monoclinic SnCdAg2Te2Se2 (C2, #5), (100) face / r²SCAN+rVV10 (remark: may be polar) / surface energy: 0.69 J/m2
tetragonal GaIn2Sc3 (P4/mmm, #123) / r2SCAN / density: 5.71 g/cm³ / energy above competing phases: 19 meV/atom / cohesive energy: 3.87 eV/atom / states at Fermi level: 0.56 per eV per atom
ferrous pseudobrookite (iron dititanate) / r²SCAN+U / energy of a vacancy of O in a face: 4.90 eV
orthorhombic W3Ta4Ti (Pmmm, #47) / PBEsol / bulk modulus: 233 GPa
trigonal Ca2BaBr6 (P-31m, #162) / r²SCAN+rVV10 / shear modulus: 8 GPa / Young's modulus: 21 GPa
orthorhombic strontium scandate (SrSc2O4) (Cmcm, #63), (001) face / the study of adsorption in HSE06 (starting from r²SCAN's structures) / adsorption energy of F by HSE06: -0.003 eV
tetragonal WTa8 (I4/mmm, #139) / PBEsol / volume: 17.4 Å³/atom
tetragonal calcium molybdate (CaMoO4) (I41/amd, #141) / r2SCAN / net moment: 0.00 μB/atom
tetragonal AuCu2Y4Sb8 (P-4m2, #115) / r²SCAN+rVV10 / bulk modulus: 77 GPa
wurtz-stannite MgCu2SiSe4 / r²SCAN with spin-orbit coupling / share of Rashba's pattern in the conduction edge's spins in r2SCAN: 0.00 % / valley splitting of the valence edge in r2SCAN: 0.000 meV
tetragonal AlMg2AgTe4 (I-42m, #121), Fe_i / r²SCAN+rVV10, against HSE06's band edges / defect's donor level, below the conduction-band bottom: 0.72 eV / defect's acceptor level, above the valence-band top: 2.12 eV / defect's deepest level, from the nearer band edge: 0.72 eV
orthorhombic MgErCsTe3 (Cmcm, #63) / r2SCAN / energy of formation: -1.46 eV/atom